First-principles data

We ran HSE06@PBE on Ga2AlInO6 [R3] (-2% biaxial strain in the (0001) plane) and found that its calculated minimum vertical band gap is 4.330 eV.
When GeO2 (P42/mnm) is measured, the band gap is 4.68 eV (rutile). When rutile GeO2 is calculated with GW (G0W0 from PBE), the calculated minimum vertical band gap is 3.107 eV.
We ran DFT-PBEsol on an atomically thin sheet of ordered W0.5Mo0.5Se2 (isotropic in-plane strain of +2%) and found that its calculated minimum vertical band gap is 1.395 eV.
We ran DFT (LDA) on an atomically thin sheet of MoSeTe (isotropic in-plane strain of +1.2%) and found that its calculated minimum vertical band gap is 1.056 eV.
We ran GW (G0W0 from PBE) on tetragonal SnTiSr2O6 [P4/mmm, no. 123] and found that its calculated minimum vertical band gap is 4.764 eV.
We ran HSE03 on tetragonal AlYLa2O6 [P4/mmm, no. 123] and found that its calculated minimum vertical band gap is 2.986 eV.
When orthorhombic ZrNBr [Pmmn, no. 59] (with the lattice vectors of ZrNI) is calculated with PBE+D2, the calculated minimum vertical band gap is 1.773 eV.
When BaSrHfTiO6 [Pmm2] (-3% biaxial strain in the (001) plane) is calculated with DFT (LDA), the calculated minimum vertical band gap is 2.689 eV.